Computed values

| crystal | space group | theory | result |
|---|---|---|---|
| C₁₀H₁₀N₂O₈S₂Zn | P-1, No. 2 | r2SCAN+rVV10 | single-crystal elastic constant C24 -5.7 GPa; single-crystal elastic constant C25 -1.2 GPa; single-crystal elastic constant C26 -20.5 GPa; single-crystal elastic constant C34 -2.1 GPa; single-crystal elastic constant C35 -0.2 GPa; single-crystal elastic constant C36 -2.9 GPa |
| Au₂La₄Pt₅ | P2/m, No. 10 | r2SCAN | single-crystal elastic constant C44 31.6 GPa; single-crystal elastic constant C55 25.4 GPa; single-crystal elastic constant C66 19.1 GPa; single-crystal elastic constant C15 -20.4 GPa; single-crystal elastic constant C25 2.2 GPa; single-crystal elastic constant C35 -7.3 GPa |
| InPdSn | F-43m, No. 216 | r2SCAN | single-crystal elastic constant C11 125 GPa; single-crystal elastic constant C12 71.0 GPa; single-crystal elastic constant C44 31.6 GPa |
| Pd2InF8 | C2/m | r2SCAN+rVV10 | single-crystal elastic constant C11 116 GPa; single-crystal elastic constant C12 42.6 GPa; single-crystal elastic constant C13 32.1 GPa; single-crystal elastic constant C22 152 GPa; single-crystal elastic constant C23 34.9 GPa; single-crystal elastic constant C33 87.8 GPa |
| C6H7N3 | P21/c | r2SCAN+rVV10 | single-crystal elastic constant C46 0.1 GPa |
| Sc₅Se₅Te | C2/m, No. 12 | r2SCAN | single-crystal elastic constant C46 -1.2 GPa |
| wurtzite BiIn | - | r2SCAN+rVV10 | single-crystal elastic constant C11 61.5 GPa; single-crystal elastic constant C12 30.8 GPa; single-crystal elastic constant C13 21.5 GPa; single-crystal elastic constant C33 73.8 GPa; single-crystal elastic constant C44 13.3 GPa |
| Ir₃PY | I4mm, No. 107 | r2SCAN | single-crystal elastic constant C11 299 GPa; single-crystal elastic constant C12 183 GPa; single-crystal elastic constant C13 178 GPa; single-crystal elastic constant C33 358 GPa; single-crystal elastic constant C44 78.4 GPa; single-crystal elastic constant C66 132 GPa |
| In₂Se₂Te₂Zn | P1, No. 1 | r2SCAN+rVV10 | single-crystal elastic constant C44 26.2 GPa; single-crystal elastic constant C55 25.7 GPa; single-crystal elastic constant C66 28.5 GPa; single-crystal elastic constant C14 0.3 GPa; single-crystal elastic constant C15 0.0 GPa; single-crystal elastic constant C16 0.6 GPa |
| C₁₂H₂₅Cl₃CuN₄ | R3, No. 146 | r2SCAN+rVV10 | single-crystal elastic constant C11 30.1 GPa; single-crystal elastic constant C12 13.1 GPa; single-crystal elastic constant C13 6.4 GPa; single-crystal elastic constant C33 87.6 GPa; single-crystal elastic constant C44 5.5 GPa; single-crystal elastic constant C14 -0.5 GPa |
| C₁₄H₁₀N₂O | P-1, No. 2 | r2SCAN+rVV10 | single-crystal elastic constant C24 3.8 GPa; single-crystal elastic constant C25 -1.2 GPa; single-crystal elastic constant C26 1.1 GPa; single-crystal elastic constant C34 0.4 GPa; single-crystal elastic constant C35 -3.1 GPa; single-crystal elastic constant C36 -0.7 GPa |
| CS₃Sc₈Te₄ | R-3m, No. 166 | r2SCAN | single-crystal elastic constant C11 163 GPa; single-crystal elastic constant C12 38.6 GPa; single-crystal elastic constant C13 53.5 GPa; single-crystal elastic constant C33 165 GPa; single-crystal elastic constant C44 61.9 GPa; single-crystal elastic constant C14 -12.8 GPa |